* CdHgZn4Te6 in #156: HLE16 electron effective mass 0.13 mₑ
* CsSrP in #129: mBEEF harmonic mean of the directional hole effective masses 1.202 mₑ
* PbSn2Be2Te5 in #107: r2SCAN calculated density 6.358 g/cm^3, avg. NN distance rNN 2.708 Å, lattice parameter a 4.436 Å, lattice constant c 29.22 Å, ⟨dNN⟩ (Be site, 6-fold coordination) 2.924 Å
* CH4N2O in #18: LDA theoretical minimum vertical band gap 5.121 eV
* Ti5W4Al in #123: EAM (force field) mean atomic volume 16.8 A^3/atom
* Cu3TaS3Te in #160: r2SCAN mean atomic volume 22.1 A^3/atom
* Ag3AlGa2S6 in #159, uniaxial strain ∥ [11-20]: +2.4%: SG4 (remark: doubtful: the result may have an error that comes from the set-up or the analysis) electron effective mass 0.39 mₑ
* SiI3 in #148: vdW-DF2 electron effective mass 1.15 mₑ